{"compound": "Cl occupying an Al site at the coincidence-site-lattice Σ7 (321)[-111] symmetric tilt boundary in CsCl-type NiAl", "system": "substituting on the most compressed Al site, one solute atom per 0.92 nm²", "method": "DFT (r2SCAN)", "remark": "not checked against measurements", "segregation energy from a substitutional site in bulk NiAl (negative if bound) [eV]": -0.97}